First-principles data

At the PBEsol level, BiFe2NaO6 (No. 146) (spins antiparallel between neighbouring (0001) planes) shows a largest spin moment on one atom of 3.299 μB and an energy relative to the ferromagnetic start of 114.6 meV per Fe atom.
According to LDA+U, MnMg7O8 (No. 123) has a largest spin moment on one atom of 4.123 μB.
According to LMBJ, RuCrP (No. 62) (pressurized to 2.5 GPa) has a largest spin moment on one atom of 2.661 μB.
At the r2SCAN level, LiNi2IO6 (R3) shows a largest spin moment on one atom of 1.634 μB.